## orthorhombic Zn4S2SeTe [Pmm2], -3% biaxial strain in the (010) plane, {100} in the parent tetragonal cell
DFT-PBEsol results
computed width of the largest electronic gap close to EF: 0.994 eV
computed energy gap between occupied and unoccupied states: 0.994 eV

## GeSiO4 [P21/c], (001) surface, 7.0 Å film
DFT-PBEsol results
computed electronic band gap: 2.88 eV

## rhombohedral Li4Rh2HgSi [R3m], indium substitutional on silicon (InSi), on 1 of 4 sublattice sites
DFT-PBE results
remark: doubtful: it includes the strain energy of another functional's geometry
energy of substitution: 0.81 eV

## trigonal Cd3SeTe2 [P3m1], bismuth substitutional on tellurium (BiTe) (site 3 of 4), on 1 of 12 sublattice sites
DFT (LDA) results
remark: doubtful: the moment doesn't fit the electron count, so bands are partly filled on this k-mesh
total spin magnetic moment of the cell: 0.554 μB
maximum atom-resolved spin moment: 0.199 μB

## rhombohedral InGaSe2 [R3m], 2D sheet, N = 3 layers
PET-OMAD-S+D3(BJ) (machine-learned potential) results
cleavage energy: 0.50 J/m²

## rhombohedral CdZnS2(11-20) slab [R3m], 8.0 Å thin film
DFT-PBEsol results
ionization energy: 6.07 eV

## rhombohedral CSi3 [R3m], neutral vacancy on the silicon sublattice (VSi) (next to 3 C), 28 atoms per supercell
optB86b-vdW results
electronic density of states near the Fermi level (within about 0.4 eV): 0.167 states/eV per atom

## TaMoN2 [P-3m1]
SevenNet-0 (machine-learned potential) results
remark: without LO-TO splitting
highest-frequency Γ mode without LO–TO splitting: 816 1/cm

## hexagonal Ti3Se4 [P6_3/m], sulfur substitutional on selenium (SSe) (4-fold site), on 1 of 16 sublattice sites
DFT-PBEsol results
a-axis lattice constant: 9.762 Å
lattice constant c: 3.495 Å
mean distance between the dopant and its 4 nearest neighbours: 2.438 Å
relative change in mean atomic volume: -0.650 %

## AlB2-type yttrium diboride [P6/mmm]
DFT-PBEsol results
formation enthalpy: -0.63 eV atom⁻¹

## chalcopyrite AGS(110) slab, 8.0 Å thin film
DFT-PBEsol results
electron affinity: 4.31 eV

## tetragonal GeSc2Te4(100) slab [I-4m2], 5.9 Å thin film
DFT-PBE results
ionization energy: 5.00 eV

## zinc-blende boron phosphide(110) slab [F-43m], 6.4 Å thin film
DFT-PBE results
computed electronic band gap: 0.64 eV
observed: bulk BP (zinc blende, F-43m): band gap 2.0 eV

## monoclinic In2GaAlP4 [Cm], silicon substitutional on indium (SiIn) (site 1 of 2), doped with 12.5% silicon, biaxially strained by -2% in the ordered crystal's own (001) plane
DFT-PBEsol results
a-axis lattice constant: 13.00 Å
unit cell dimension b: 3.918 Å
lattice constant c: 7.004 Å
mean distance between the dopant and its 4 nearest neighbours: 2.289 Å
relative change in mean atomic volume: -0.706 %

## monoclinic scandium tantalate [C2/c], neutral vacancy on the oxygen sublattice (VO) (4-fold site), 24-atom simulation cell, with respect to the elemental phases
DFT-PBE results
E_f: 5.57 eV

## rhombohedral Ga2CO [R3m]
MACE-MPA-0 (machine-learned potential) results
compression modulus: 122 GPa

## monoclinic InTaS2Se2 [Pm], 2D sheet, N = 2 layers
DFT (r2SCAN) results
computed electronic band gap: 0.25 eV

## orthorhombic In2AlGaP2As2 [Fmm2]
DFT (LDA) results
compression modulus: 73 GPa

## hexagonal Cs6O2ICl [P-6m2]
MACE-MPA-0 (machine-learned potential) results
formation enthalpy: -1.42 eV atom⁻¹

## monoclinic In2Ga3AlSb5As [Cm]
DFT-PBEsol results
formation enthalpy: -0.10 eV atom⁻¹

## 4H-ZnS [P63mc], (10-10) surface, 13.3 Å film
HSEsol results
ionization energy: 6.53 eV
observed: ZnS (phase not stated): ionisation energy 7.6 eV

## rhombohedral Sn4S5Te3 [R3m]
PET-OMat-S (machine-learned potential) results
C44: 16.94 GPa
maximum zone-centre phonon frequency ω_max of the modelled cell: 291.5 1/cm
Poisson's ratio from the Hill-averaged bulk and shear moduli: 0.292
polycrystalline P-wave velocity: 3.334 km/s
shear sound speed (polycrystalline): 1.806 km/s
Debye temperature from elastic constants: 196.9 K

## rhombohedral CsKBr2 [R-3m]
DFT-PBE results
average electron effective mass: 0.39 mₑ

## tetragonal Co3Ni [P4/mmm]
DFT-PBEsol results
lowest q = 0 optical phonon frequency ν_opt (minus sign if imaginary): 158.6 1/cm